Calculated properties

Crystal & Space group & Case & Functional & Remark & Result \\
\hline
Sr$_{2}$CaMgCu$_{4}$As$_{4}$ & No. 12 & on the lattice of Sr2CaMgCu4P4 & DFT-HSE06 & - & theoretical energy gap 0.00 eV \\
NaInGeS$_{4}$ & No. 82 & - & WC & - & mean atomic volume 26.3 Å³/atom \\
HfZr & No. 187 & +1% biaxial strain in the (0001) plane & SevenNet-l3i5 (machine-learned potential) & without LO-TO splitting & highest-frequency Γ mode without LO–TO splitting 112 cm⁻¹ \\
hcp Cr & - & - & RPA@r2SCAN & - & structural energy difference ΔE relative to the bcc phase 423.6 meV per atom \\
Ir$_{6}$LiAl$_{5}$ & No. 65 & - & MS-B86bl & - & density of states within about 0.4 eV of the Fermi energy 0.206 states/eV per atom \\
CdHg3S4 & P-43m & -1.5% biaxial strain in the (110) plane & MACE-MPA-0+D3(BJ) (machine-learned potential) & - & strain energy 2.718 meV per atom; half-trace of the in-plane stress tensor (compression negative) -1.110 GPa \\
Ni$_{3}$Te$_{4}$ & No. 166 & - & rev-vdW-DF2 & - & density of states within about 0.2 eV of the Fermi energy 0.531 states/eV per atom \\
Pt5Ag & P4/mmm & +0.8% biaxial strain in the (100) plane & DFT (LDA) & - & mean atomic volume 15.1 Å³/atom \\